Calculated properties

| Compound | Method | Remark | Result |
|---|---|---|---|
| W on top of Ga2AsP(110) | r2SCAN with HSE06 band edges | this method failed a lab check: a barrier's change between two contacts on one III–V crystal; this method failed a lab check: a barrier's change between two nitrides or other such compounds on Si or Ge | E_c − E_F at the interface 0.746 eV; E_F − E_v at the interface 1.06 eV |
| I4/mmm Y2BiO2(001) on P-3m1 Ce2N2Se(01-11) | r2SCAN+rVV10 with HSE06 band edges | this method failed a lab check: a barrier's change between two metals on one substrate | E_c − E_F at the interface 0.530 eV; E_F − E_v at the interface 1.34 eV |
| Re(0001)/GaTe monolayer junction | r2SCAN+rVV10 with HSE06 band edges | this method failed a lab check: a barrier's change between two contacts, against spectra | E_c − E_F at the interface 0.519 eV; E_F − E_v at the interface 1.60 eV |
| cubic ScPd3(110) deposited on cubic Gd2O3(110) | r2SCAN+rVV10 with HSE06 band edges | this method failed a lab check: a barrier's change between two metals on one substrate; 4f levels left out | E_c − E_F at the interface 1.22 eV; E_F − E_v at the interface 4.17 eV |
| ZrB2 on GaAs(001) | r2SCAN with HSE06 band edges | this method failed a lab check: a barrier's change between two contacts on one III–V crystal; this method failed a lab check: a barrier's change between two nitrides or other such compounds on Si or Ge | E_c − E_F at the interface 0.282 eV; E_F − E_v at the interface 0.943 eV |
| orthorhombic TaB(001) deposited on cubic MgO(100) | r2SCAN+rVV10 with HSE06 band edges | this method failed a lab check: a barrier's change between two metals on one substrate | E_c − E_F at the interface 2.42 eV; E_F − E_v at the interface 4.28 eV |
| hexagonal La(0001) deposited on cubic AlAs(110) | r2SCAN+rVV10 with HSE06 band edges | this method failed a lab check: a barrier's change between two metals on one substrate | E_c − E_F at the interface 0.695 eV; E_F − E_v at the interface 1.29 eV |
| hexagonal Cd(0001) deposited on tetragonal Ba4As2O(101) | r2SCAN+rVV10 with HSE06 band edges | this method failed a lab check: a barrier's change between two metals on one substrate | E_c − E_F at the interface 0.409 eV; E_F − E_v at the interface 0.724 eV |
| cubic Al(100) deposited on cubic Dy2O3(110) | r2SCAN+rVV10 with HSE06 band edges | this method failed a lab check: a barrier's change between two metals on one substrate; 4f levels left out | E_c − E_F at the interface 1.15 eV; E_F − E_v at the interface 4.34 eV |
| TiN(100)/MoSe2 monolayer junction | r2SCAN+rVV10 with HSE06 band edges | this method failed a lab check: a barrier's change between two contacts, against spectra | E_c − E_F at the interface 0.214 eV; E_F − E_v at the interface 1.59 eV |
| polar orthorhombic hafnia-type HfO2(100) covered by Ir(001) | r2SCAN+rVV10 with HSE06 band edges | - | E_c − E_F at the interface 2.62 eV |
| P6/mmm CoSn(10-10) on Pnna GeAsSe(001) | r2SCAN+rVV10 with HSE06 band edges | this method failed a lab check: a barrier's change between two metals on one substrate | E_c − E_F at the interface 0.714 eV; E_F − E_v at the interface 1.56 eV |
| cubic RuAl(110) deposited on cubic Rb2O(111) | r2SCAN+rVV10 with HSE06 band edges | this method failed a lab check: a barrier's change between two metals on one substrate | E_c − E_F at the interface 2.03 eV; E_F − E_v at the interface 0.720 eV |
| hexagonal Re(0001) deposited on rhombohedral B6P(10-11) | r2SCAN+rVV10 with HSE06 band edges | this method failed a lab check: a barrier's change between two metals on one substrate | E_c − E_F at the interface 1.46 eV; E_F − E_v at the interface 1.75 eV |
| hexagonal TiSe(10-10) deposited on cubic NaF(100) | r2SCAN+rVV10 with HSE06 band edges | this method failed a lab check: a barrier's change between two metals on one substrate | E_c − E_F at the interface 4.13 eV; E_F − E_v at the interface 4.70 eV |
| NiSi on InAs(001) | r2SCAN with HSE06 band edges | this method failed a lab check: a barrier's change between two contacts on one III–V crystal; this method failed a lab check: a barrier's change between two nitrides or other such compounds on Si or Ge | E_c − E_F at the interface -0.348 eV; E_F − E_v at the interface 0.598 eV |